Simulation summary

| Formula | Symmetry | Functional | Calculated bandgap [eV] |
|---|---|---|---|
| trigonal MnCoPt | P3m1 | LDA | 0.00 |